{"compound": "Na₂SrMnP₂O₈", "space_group": "P3̄m1", "system": "in the Na₂BaMnP₂O₈ lattice", "method": "HLE16", "largest atomic spin magnetic moment [μ_B]": 4.706}
{"compound": "dicesium manganese tetrachloride (Cs₂MnCl₄)", "space_group": "I4/mmm", "method": "r2SCAN meta-GGA", "remark": "not the ground state", "volume per atom [Å³ per atom]": 32.0}
{"compound": "stannite-type Cu₂CdSiTe₄", "system": "+1.2% isotropic strain within the (110) plane", "method": "r2SCAN meta-GGA", "remark": "doubtful", "CBM effective mass [m0]": 0.21}
{"compound": "Sc₃CoCu₂", "space_group": "P4/mmm", "system": "in the Sc₃CoAu₂ lattice", "method": "TPSS", "theoretical E_gap [eV]": 0.00}